Simulation summary

Hg on In's site in bixbyite In2O3 (space group Ia-3) (charge 0, spin 1/2, on the In site with 6 O at a mean 2.19 Å, about C2 symmetry, nucleus: In with 6 O at 2.11 to 2.22 Å, 4.17 Å from the atom with the most spin, mean of 2 alike) was studied in HSE06, where its quadrupole coupling eQVzz/h of ¹¹⁵In equals 158 MHz, its field-gradient asymmetry η equals 0.62, its net spin on the atom (in its Voronoi cell) equals -0.001 electrons, its net s spin on the atom (in its PAW sphere) equals -0.001 electrons and its net p spin on the atom (in its PAW sphere) equals -0.001 electrons.
A N substitutional on O adjacent to a W substitutional on In (N(O)–W(In)) in InGaZnO4 (space group P2/m) (Ga and Zn ordered in rows, charge +1, spin 1/2, on the In site with 6 O at a mean 2.19 Å and the O site with 1 Ga and 3 In at a mean 2.15 Å, about Cs symmetry, nucleus: In with 6 O at 2.15 to 2.23 Å, 3.32 Å from the atom with the most spin, mean of 2 alike) was studied in PBEsol on HSE06 geometries (remark: sensitive to the k-mesh), where its quadrupole coupling eQVzz/h of ¹¹⁵In equals 174 MHz and its net spin on the atom (in its Voronoi cell) equals 0.032 electrons.